According to r2SCAN meta-GGA, the (112̄0) face of InGaTe (P3m1, trigonal) (10.4 Å slab) has a density of states within about 0.2 eV of the Fermi energy of 0.268 states/eV per atom.
According to r2SCAN meta-GGA, the (110) face of Sr₂PdAg (Fm3̄m, cubic) (10.6 Å slab) has a density of states within about 0.2 eV of the Fermi energy of 0.499 states/eV per atom.
According to AM05, the (112̄0) face of NiAuIn₂ (P3̄m1, trigonal) (6.2 Å slab) (remark: doubtful) has a density of states within about 0.2 eV of the Fermi energy of 0.508 states/eV per atom.
According to r2SCAN meta-GGA, a slab model of the (100) surface of Ir₃Ni (t ≈ 8 Å, outermost Ir atoms replaced with Pt) has a density of states within about 0.2 eV of the Fermi energy of 0.932 states/eV per atom, a spin polarization near EF of -19.33 % and a largest atomic spin magnetic moment of 0.851 μ_B.
According to HSE06 hybrid DFT, the (11-20) surface of Hf4InGaN2 (P-6m2) (8.0 Å film) (remark: doubtful) has a density of states within about 0.2 eV of the Fermi energy of 0.374 states/eV per atom.
At the DFT (PBEsol) level, the (010) surface of IrRhAl4 (C2/m) (7.1 Å film) shows a density of states within about 0.2 eV of the Fermi energy of 0.392 states/eV per atom.
According to HISS, a slab model of the (110) surface of Cu₈Sb (t ≈ 11 Å, outermost Cu atoms replaced with Au) (remark: doubtful) has a density of states within about 0.2 eV of the Fermi energy of 0.242 states/eV per atom.
At the MVS level, the (110) face of MgPt₄Pd₄ (I4/mmm, tetragonal) (11.8 Å slab) shows a density of states within about 0.2 eV of the Fermi energy of 1.164 states/eV per atom.
At the DFT (PBEsol) level, a slab model of the (001) surface of RhPtPd₄ (film thickness ~13 Å, plane indexed on the ordered lattice, Ag replacing the outermost Pd atoms) (remark: doubtful) shows a density of states within about 0.2 eV of the Fermi energy of 1.836 states/eV per atom and a largest atomic spin magnetic moment of 0.748 μ_B.
At the r²SCAN+rVV10 level, Ni2H (P-3m1) shows a density of states within about 0.2 eV of the Fermi energy of 1.161 states/eV per atom, an average Fermi velocity of 2.188 10⁵ m/s, a spin polarization near EF of -68.87 % and a largest atomic spin magnetic moment of 0.394 μ_B.
According to r²SCAN+rVV10, the (100) surface of YNbSn (P4/nmm) (4.2 Å film) (remark: doubtful) has a density of states within about 0.2 eV of the Fermi energy of 1.288 states/eV per atom.
At the v2-sregTM level, CoPt4Pd (P4/mmm) shows a density of states within about 0.2 eV of the Fermi energy of 1.330 states/eV per atom, a spin polarization near EF of -20.66 % and a largest atomic spin magnetic moment of 2.086 μ_B.
At the HSE06 hybrid DFT level, the (112̄0) face of Sc₄Ag₂CuAl (R3̄m, rhombohedral) (7.1 Å slab) shows a density of states within about 0.2 eV of the Fermi energy of 0.648 states/eV per atom.
At the DFT (PBEsol) level, the (001) surface of ErCoSi2 (Cmcm) (3.9 Å film) shows a density of states within about 0.2 eV of the Fermi energy of 2.371 states/eV per atom, a spin polarization near EF of -64.50 % and a largest atomic spin magnetic moment of 2.467 μ_B.
According to rev-vdW-DF2, Ti₂ZnSn (I4/mmm, tetragonal) has a density of states within about 0.2 eV of the Fermi energy of 0.772 states/eV per atom and an average Fermi velocity of 3.202 10⁵ m/s.
According to DFT (PBEsol), the (110) face of Mg₂Pd₃Zn (P4/mmm, tetragonal) (4.2 Å slab) has a density of states within about 0.2 eV of the Fermi energy of 0.371 states/eV per atom.